Computed values

PBE predicts that the (11-20) face of intermetallic CuAl3 in No. 166 (film 8.5 angstroms in thickness) has a surface energy of 1.0 J/m2.